Simulation summary

r2SCAN+rVV10 predicts that (cyclopentadienyl)tris(dimethylamido)hafnium adsorbed on a full inhibitor layer of methanethiol (bound by MeSH + OH* → CH3S* + H2O; 3.3 per nm²) on amorphous HfO2 with 6.7 OH per nm² (1.19 nm² cell) (remark: one patch of a glass that a learned potential made) has a minimum H(molecule)–S(inhibitor) distance of 2.72 Å, a vertical distance of the precursor's Hf above the undisturbed layer's highest heavy atom of 1.2 Å and a Bader net charge of the adsorbate of 0.00 e.
r2SCAN+rVV10 gives bis(ethylcyclopentadienyl)ruthenium adsorbed on a full inhibitor layer of benzenethiol (bound by PhSH → C6H5* + S* + ½ H2; 1.9 per nm²) on bare (0001) face of ruthenium (1.57 nm² cell) a minimum H(molecule)–S(inhibitor) distance of 2.82 Å, a vertical distance of the precursor's Ru above the undisturbed layer's highest heavy atom of 3.3 Å and a Bader net charge of the adsorbate of -0.01 e.